DFT results

compound & symmetry & case & functional & remark & result \\
\hline
MgYCu4 & F-43m & - & GGA-PBEsol & - & DOS near E$_{F}$ (about ±0.4 eV) 0.459 states/eV per atom \\
Pd3AuSn6 & R-3m & - & HSE & - & DOS near E$_{F}$ (about ±0.2 eV) 0.292 states/eV per atom \\
In6Ga2As5Sb3 & Cm & Sn substituting for Sb (site 2 of 3), 1 in 6 & HSE & - & energy of substitution 1.08 eV \\
(110) intermetallic Ti$_{3}$RuPd$_{4}$ surface & P4/mmm & 9.0 Å film & r²SCAN & - & surface formation energy 1.86 J/m2 \\
rubidium silver bismuth chloride Rb$_{2}$AgBiCl$_{6}$ & I4/m & - & SG4 & - & CBM effective mass 0.48 m_e \\
Bi$_{3}$Sb$_{3}$S$_{2}$Te$_{7}$ & P1 & 2D sheet, 2 layers & PET-OMat-S+D3(BJ) (machine-learned potential) & doubtful & cleavage energy E$_{cl}$ 0.39 J/m2 \\
Y$_{5}$AgSe$_{2}$S$_{2}$ & C2/m & - & r²SCAN & - & DOS near E$_{F}$ (about ±0.4 eV) 0.468 states/eV per atom; ΔE$_{mix}$ vs. C2/m Y$_{5}$AgSe$_{4}$ and C2/m Y$_{5}$AgS$_{4}$ 4.021 meV/atom \\
Cd2SSe & Pmmn & neutral Se-on-S antisite, 32-atom cell, from the pure elements & HSE & - & defect formation enthalpy ΔH$_{f}$ 0.10 eV \\
ScBi$_{3}$Sb$_{2}$Te$_{9}$ & P3m1 & neutral Sb on the Bi site (site 3 of 3), 45-atom cell & M08-HX & - & calculated largest energy gap near the Fermi level 2.967 eV; calculated energy separation between the highest filled and lowest empty states 2.967 eV \\
lanthanum copper oxide La$_{2}$Cu$_{2}$O$_{5}$ & Pbam & Zr substituting for Cu, 1 in 8 & optB88-vdW & doubtful: it includes the strain energy of another functional's geometry & energy of substitution -6.42 eV \\
MgY2Pd3Al4 & P-4m2 & neutral Y-on-Mg antisite, 40-atom cell, from the pure elements & PET-OMAD-S (machine-learned potential) & - & defect formation enthalpy ΔH$_{f}$ 0.25 eV \\
tin antimonide Sn$_{3}$Sb$_{4}$ & P$\bar{4}$3m & neutral Sb on the Sn site, 28-atom cell, Sb-rich & r²SCAN & doubtful: it includes the strain energy of another functional's geometry & defect formation enthalpy ΔH$_{f}$ 0.59 eV \\
yttrium cobalt silicide YCoSi & P4/nmm & neutral Si on the Co site, 24-atom cell, from the pure elements & HSE & doubtful: it includes the strain energy of another functional's geometry & defect formation enthalpy ΔH$_{f}$ -0.32 eV \\
calcium zinc germanide Ca$_{2}$Zn$_{3}$Ge & Pmc2$_{1}$ & (110)-oriented surface, 3.8 Å film & HISS & - & work function φ 4.35 eV \\
(11$\bar{2}$0) MgPb$_{2}$SSe$_{2}$ surface & P3m1 & 8.2 Å film & SCAN+rVV10 & - & EA 3.33 eV \\
(10$\bar{1}$0) intermetallic Zr$_{6}$SnBi$_{2}$ surface & P$\bar{6}$2m & 13.3 Å film & AM05 & - & DOS near E$_{F}$ (about ±0.2 eV) 0.940 states/eV per atom \\
LaSc2Ga2 & I4/mmm & (100) surface, 6.6 Å film & DFT-LDA & - & work function φ 3.28 eV \\
Sc3CuZn3Si2 & P-62m & - & HSE & - & DOS near E$_{F}$ (about ±0.4 eV) 0.217 states/eV per atom \\
yttrium palladium selenide Y$_{7}$Pd$_{2}$Se$_{2}$ & Imm2 & (010)-oriented surface, 22.7 Å film & HSE & - & calculated bandgap energy 0.00 eV \\
intermetallic Ca$_{3}$Pd$_{2}$Au$_{7}$ & C2/m & - & GGA-PBEsol & - & DOS near E$_{F}$ (about ±0.4 eV) 0.375 states/eV per atom \\
MgZnSi$_{2}$O$_{6}$ & C2/c & - & r2SCAN-L & doubtful & orientationally averaged effective hole mass (harmonic average) 6.222 m_e \\
MgH$_{4}$O$_{2}$At$_{2}$ & C2/m & S substituting for O, 1 in 8 & r²SCAN & - & lattice parameter a 8.682 Å; lattice constant b 9.707 Å; c-axis length 4.334 Å; average of the 2 shortest interatomic distances from the doping site 1.355 Å; relative change in volume per atom 3.262 % \\
tungsten arsenide W$_{5}$As$_{4}$ & I4/m & (110)-oriented surface, 20.3 Å film & PET-MAD-S 1.6 (machine-learned potential) & - & surface formation energy 1.13 J/m2 \\
orthorhombic SiSe$_{2}$ & - & Ir substituting for Si, 1 in 12 & rVV10 & - & net spin magnetic moment per cell 1 Bohr magnetons; largest atomic spin magnetic moment 0.388 Bohr magnetons \\
manganese iron silicide MnFeSi$_{2}$ & Fm$\bar{3}$m & - & GGA-PBEsol & - & DOS near E$_{F}$ (about ±0.4 eV) 0.747 states/eV per atom \\
CuSO4 & P-42c & neutral Ar interstitial, 24-atom cell, from the pure elements & r²SCAN & doubtful: it includes the strain energy of another functional's geometry & defect formation enthalpy ΔH$_{f}$ 1.68 eV \\
beryllium zinc telluride BeZnTe$_{2}$ & I$\bar{4}$2d & B substituting for Zn, 1 in 8 & HSE & - & calculated largest energy gap near the Fermi level 1.324 eV; calculated energy separation between the highest filled and lowest empty states 0.000 eV \\
(100) intermetallic TaNb$_{2}$Al$_{9}$ surface & C2/m & 4.3 Å film & GGA-PBEsol & - & calculated bandgap energy 0.00 eV \\
iridium copper oxide IrCuO$_{4}$ & I4$_{1}$md & neutral O-site vacancy (next to 1 Cu and 2 Ir), 24-atom cell, from the pure elements & DFT-LDA & doubtful: it includes the strain energy of another functional's geometry & defect formation enthalpy ΔH$_{f}$ 3.76 eV \\
intermetallic AgCu$_{7}$ & P2/m & neutral Cu-site vacancy (site 1 of 5), 32-atom cell, Cu-rich & GGA-PBEsol & - & defect formation enthalpy ΔH$_{f}$ 1.32 eV \\
ScOBr & - & neutral Br-site vacancy in a sheet, 24-atom cell, from the pure elements & HSE & doubtful: it includes the strain energy of another functional's geometry & defect formation enthalpy ΔH$_{f}$ 3.80 eV \\
intermetallic Lu$_{4}$NiGa$_{12}$ & Im$\bar{3}$m & - & BLYP & doubtful & DOS near E$_{F}$ (about ±0.4 eV) 0.235 states/eV per atom \\